DFT results

hexagonal LaAu₄Zn₆(112̄0) surface (space group P6̄m2)
functional: DFT (r2SCAN)
work function Φ: 4.15 eV

trigonal Zr₆O₂N(112̄1) surface (space group P3̄1m)
functional: DFT (r2SCAN)
work function Φ: 3.52 eV

PtCuAl4 (space group P4/mmm), (101) surface
functional: DFT (r2SCAN)
work function Φ: 4.21 eV

hexagonal LaPd₅(112̄0) surface (space group P6/mmm)
functional: DFT (r2SCAN)
work function Φ: 4.24 eV

L12 CoNi₃(110) surface (space group Pm3̄m)
functional: DFT (r2SCAN)
work function Φ: 4.55 eV

cubic Mg (magnesium) (space group P4₁32), (111) slab
functional: r2SCAN+rVV10
work function Φ: 3.71 eV
expt.: Mg (P63/mmc): work function = 3.7 eV (in vacuum)

rhombohedral Li₂AgGa₂(0001) surface (space group R3̄m)
functional: DFT (r2SCAN)
work function Φ: 2.65 eV

monoclinic Hg₅Se(311̄) surface (space group C2/m)
functional: r2SCAN+rVV10
work function Φ: 4.51 eV